Simulation summary

Calculations on LiIr₂B (space group Fm3̄m, cubic) with PBE yield a spin polarisation of the current, negative for the minority spin of 0.0 %.

Calculations on Ca₂ZnN (space group Cmcm, orthorhombic) with r2SCAN+rVV10 yield a spin polarisation of the current, negative for the minority spin of 0.0 %, a root-mean-square Fermi velocity of 4.51 10⁵ m/s, a lowest plasma frequency of any direction of 0.61 eV, a resistivity times mean free path of 26.7 10⁻¹⁶ Ω m², a resistivity times mean free path, along the best axis of 17.8 10⁻¹⁶ Ω m² and a resistivity times mean free path, along the worst axis of 375.9 10⁻¹⁶ Ω m².

Calculations on Th₂Al (space group I4/mcm, tetragonal) with r2SCAN yield a spin polarisation of the current, negative for the minority spin of 0.0 %.

Calculations on CsRhPt₃P₂ (space group P4/nmm, tetragonal) with r2SCAN yield a spin polarisation of the current, negative for the minority spin of 0.0 %, a lowest plasma frequency of any direction of 0.38 eV, a highest plasma frequency of any direction of 3.79 eV, a resistivity times mean free path of 27.9 10⁻¹⁶ Ω m², a resistivity times mean free path, along the best axis of 18.8 10⁻¹⁶ Ω m² and a root-mean-square Fermi velocity of 4.97 10⁵ m/s.

Calculations on La₅Ru₂Bi (space group I4/mcm, tetragonal) with PBEsol yield a spin polarisation of the current, negative for the minority spin of 0.0 %.

With r2SCAN, we obtain for LiAu2Al (space group Fm-3m) a spin polarisation of the current, negative for the minority spin of 0.0 %, a lowest plasma frequency of any direction of 8.77 eV, a highest plasma frequency of any direction of 8.77 eV, a resistivity times mean free path of 8.9 10⁻¹⁶ Ω m², a resistivity times mean free path, along the best axis of 8.9 10⁻¹⁶ Ω m² and a resistivity times mean free path, along the worst axis of 8.9 10⁻¹⁶ Ω m².

Calculations on CaGe (space group Cmcm, orthorhombic) with r2SCAN yield a spin polarisation of the current, negative for the minority spin of 0.0 %.

Calculations on Tl₅Te₃ (space group I4/mcm, tetragonal) with r2SCAN+rVV10 yield a spin polarisation of the current, negative for the minority spin of 0.0 %, a root-mean-square Fermi velocity of 4.74 10⁵ m/s, a lowest plasma frequency of any direction of 1.89 eV, a resistivity times mean free path of 46.2 10⁻¹⁶ Ω m², a resistivity times mean free path, along the best axis of 32.5 10⁻¹⁶ Ω m² and a resistivity times mean free path, along the worst axis of 58.6 10⁻¹⁶ Ω m².

Calculations on NaHf3N4 (space group R-3m) with r2SCAN yield a spin polarisation of the current, negative for the minority spin of 0.0 %.

Calculations on Ni₃Bi₂Se₂ (space group C2/m, monoclinic) with r2SCAN yield a spin polarisation of the current, negative for the minority spin of 0.0 %, a lowest plasma frequency of any direction of 3.06 eV, a highest plasma frequency of any direction of 3.95 eV, a resistivity times mean free path of 22.9 10⁻¹⁶ Ω m², a resistivity times mean free path, along the best axis of 18.2 10⁻¹⁶ Ω m² and a resistivity times mean free path, along the worst axis of 32.1 10⁻¹⁶ Ω m².

Calculations on Y₃In₅ (space group Cmcm, orthorhombic) with r2SCAN yield a spin polarisation of the current, negative for the minority spin of 0.0 %, a lowest plasma frequency of any direction of 2.70 eV, a highest plasma frequency of any direction of 3.39 eV, a resistivity times mean free path of 24.9 10⁻¹⁶ Ω m², a resistivity times mean free path, along the best axis of 21.7 10⁻¹⁶ Ω m² and a resistivity times mean free path, along the worst axis of 30.5 10⁻¹⁶ Ω m².

With r2SCAN, we obtain for LiCu₂Si (space group Fm3̄m, cubic) a spin polarisation of the current, negative for the minority spin of 0.0 %, a lowest plasma frequency of any direction of 7.78 eV, a highest plasma frequency of any direction of 7.78 eV, a resistivity times mean free path of 9.1 10⁻¹⁶ Ω m², a resistivity times mean free path, along the best axis of 9.1 10⁻¹⁶ Ω m² and a resistivity times mean free path, along the worst axis of 9.1 10⁻¹⁶ Ω m².